Simulation summary

WC predicts that rock salt RbF [Fm-3m] has a calculated band gap of 5.51 eV. In the lab, it shows a band gap of 10.5 eV (rocksalt, 80 K, direct, Γ15(3/2)-Γ1 interband threshold, optical absorption).